Pb3Mg2Se5 (R-3m), +2% biaxial strain in the (11-20) plane by DFT-r2SCAN -> total energy per atom referenced to zero strain 5.999 meV/atom, mean in-plane normal stress in the tension-positive convention 1.848 GPa
Pt3CuAl2 (P3m1) by mBEEF -> formation enthalpy -0.6 eV atom⁻¹
Ni5Cu2Au2 (Immm), biaxial ε_∥ = -2%, (001) plane by PBEsol+DMFT -> highest long-lived on-site d-electron moment in the paramagnetic (PM) phase 0.324 Bohr magnetons, largest equal-time local magnetic moment of any d shell 1.017 Bohr magnetons, effective mass enhancement 2.300
SnZrBr6 (C2/m) by SCAN (remark: doubtful: it includes the strain energy of another functional's geometry) -> formation enthalpy -1.4 eV atom⁻¹
Ti2MoPt (P4/mmm) by DFT-r2SCAN (remark: doubtful: the k-mesh, or the interpolation on it, may be too coarse) -> c11 270.0 GPa, c12 191.1 GPa
TiMnTe4 (C2/m), under 8 GPa pressure by DFT-HSE06 -> net magnetic moment μ 0.6 Bohr magnetons per atom
TaAg (P4/mmm) by DFT-r2SCAN -> V/N 17 A^3/atom
Sc2Ti2O7 (Fd-3m), under 16 GPa pressure by DFT-HSE06 -> a 9.577 Å, calculated density 4.502 g cm⁻³, average nearest-neighbor distance 1.943 Å, minimum first-shell distance around Sc 2.073 Å, maximum distance from Sc to its first-shell neighbors 2.291 Å, relative change in volume ΔV/V_0 -6.350 %